Computed values

* a shorted capacitor of polar (Pca21) Hf0.5Zr0.5O2 (111) between N-ended VN(111) electrodes, 6 cation planes thick, ordered alloy, rock-salt VN strained to fit the film, abrupt single-domain model, polarization counted from cubic fluorite, at the interface that the polarization points toward: r2SCAN+rVV10 (remark: not checked against measurements; the electrode is strained by up to 6.9%; an electrode reconstructed) number of contacts per unit area between film O and electrode V atoms 4.4 per nm², shortest distance from a film oxygen atom to an electrode vanadium atom 1.89 Å, mean interfacial bond length between film O and electrode V 1.90 Å, number of contacts per unit area between film Hf and electrode N atoms 2.2 per nm², minimum Hf(film)–N(electrode) interatomic distance d<sub>min</sub> 2.20 Å, mean interfacial bond length between film Hf and electrode N 2.20 Å
* shorted metal-ferroelectric-metal structure of Pca2_1 ZrO<sub>2</sub>(001) with V-terminated VN(111) as top and bottom electrodes, 8 cation planes thick, rock-salt VN strained to fit the film, abrupt single-domain model, polarization counted from cubic fluorite, at the interface that the polarization points away from: r2SCAN+rVV10 (remark: not checked against measurements; the electrode is strained by up to 5.0%) number of contacts per unit area between film O and electrode V atoms 22.5 per nm², shortest distance from a film oxygen atom to an electrode vanadium atom 1.97 Å, mean interfacial bond length between film O and electrode V 2.17 Å, number of contacts per unit area between film Zr and electrode V atoms 23.8 per nm², shortest distance from a film zirconium atom to an electrode vanadium atom 2.83 Å, mean interfacial bond length between film Zr and electrode V 3.37 Å